First-principles data

Calculations on monoclinic CuBiCl4 (P2_1/c) with HSE yield a calculated band gap of 3.1 eV.
With HSE, we obtain for monoclinic Zn3La3SbAs2O3 (C2/m) a magnetic moment of 0.0 μB per atom.
With r2SCAN+rVV10, we obtain for LiGaS2 (P-4m2) a shear modulus of 24 GPa and a Young's modulus of 64 GPa.
Calculations on Co8UO4(SO4)7 (Cmm2) with r2SCAN+U yield a shear modulus of 32 GPa and a Young's modulus of 85 GPa.
Calculations on a neutral O vacancy in Ag3Ir4O14 (R-3m) with r²SCAN yield a change of the net moment by a vacancy of 0.00 μB.
Calculations on cubic Al2Mn3Si3O12 (Ia-3d) (ion: Cu, by: interstitial, directions: 1) with a search for hops corrected in HSE06 (with a learned potential, which alone relaxed some or all structures) yield a migration barrier for interstitial Cu along the easiest path, by HSE06 of 1.02 eV.
Calculations on a neutral oxygen vacancy in trigonal CoGeTeO6 (P312) (oxygen-rich environment) with r²SCAN yield a formation energy of 3.0 eV.
Calculations on rhombohedral ZrNTe(0001) (R-3m) with r²SCAN yield a work function of 5.3 eV.
Calculations on rhombohedral Zr7Ba6CsO21 (R-3) with GGA-PBEsol yield a bulk modulus of 159 GPa.
Calculations on orthorhombic ZrCuKTeSe2 (Pnma) with r²SCAN (remark: another defect is cheaper) yield an energy of the cheapest swap of two unlike atoms of 2.10 eV.
Calculations on La16Ga8AsN23 (P2) with HSE yield a calculated band gap with spin-orbit coupling of 1.99 eV.
With r²SCAN, we obtain for Ir2GeSi (P21) a magnetic moment of 0.0 μB per atom.
With r²SCAN, we obtain for triclinic Al3LiK6Ge2O12(0 1 -1) (P1) (remark: perhaps lowered by a distortion) a surface energy of 0.8 J/m².
Calculations on cubic CrTl2NaF6 (Fm-3m) with r2SCAN+U yield a bulk modulus of 52 GPa.
Calculations on hexagonal Zn9Ir2Ru(0001) (P6_3/mmc) with r²SCAN yield a work function of 4.8 eV.
With PBE0, we obtain for monoclinic AlMgBO4 (P2_1/m) a calculated least direct gap of 7.96 eV, a density of 3.49 g/cm³ and an energy above competing phases of 26 meV/atom. Measurements on AlMgBO4 (sinhalite, Pnma) find a density of 3.48 g/cm³ (single crystal).
With r²SCAN, we obtain for trigonal Sn2Hf4N3 (P-3m1) a formation energy of -1.3 eV per atom.
With r²SCAN, we obtain for tetragonal ZrGeSi (I4_1/amd) a shear modulus of 89 GPa and a Young's modulus of 216 GPa.
With HSE, we obtain for KNaCdTe2 (Pnma) a calculated band gap of 2.1 eV.
With r²SCAN, we obtain for rhombohedral Ta3LiC2S2 (R-3m) a formation energy of -1.0 eV per atom.
Calculations on orthorhombic Pt3Pd4Ni2(1 9 1) (Cmmm) with r²SCAN yield a surface energy of 1.7 J/m².
Calculations on a silver interstitial defect in rhombohedral TiIn4Se2S6 (R3m) with r2SCAN+rVV10 yield a volume that one added Ag atom takes up of 12.6 Å³ and a change of the cell's net moment with one Ag atom added of 0.95 μB.
With r²SCAN, we obtain for the (221) surface of ScWRu2 (Fm-3m) a surface energy of 2.1 J/m².
Calculations on NaSr5Ca2MnMo7O32 (P-4) with r2SCAN+rVV10 yield a calculated band gap of 1.4 eV.
Calculations on cubic Be3LaN3 (Pm-3n) with r²SCAN yield a density of 5.45 g/cm³ and a cohesive energy of 5.41 eV/atom.
With GW (G₀W₀@HSE06), we obtain for orthorhombic In3CdGeN5 (C222_1) (start: HSE06) a calculated band gap of 1.2 eV.
Calculations on tetragonal Ti4Ge4Sb3Te (P4/nmm) with r2SCAN+rVV10, with faces that a learned potential relaxed and DFT didn't yield a formation energy of a 5 nm particle, from slabs that a learned potential relaxed and DFT didn't of -0.379 eV per atom.
With GGA-PBEsol, we obtain for LuBiO2 (R-3m) a shear modulus of 42 GPa and a Young's modulus of 114 GPa.
Calculations on SrZrSe3 (Pnma) with r²SCAN yield a formation energy of -1.9 eV per atom.
With r2SCAN+U, we obtain for triclinic Fe5ZnO9 (P-1) a density of 5.34 g/cm³, an energy above competing phases of 50 meV/atom and a states at Fermi level of 0.13 per eV per atom.
With r²SCAN, we obtain for tetragonal ThY2SiON4(1 0 0) (I4/mcm) a surface energy of 1.9 J/m².
Calculations on the (0001) face of rhombohedral nickel(II) stannate (NiSnO3) (R-3) with r2SCAN+U+rVV10 yield a semilocal electron affinity of 3.60 eV and a semilocal ionisation energy of 6.00 eV.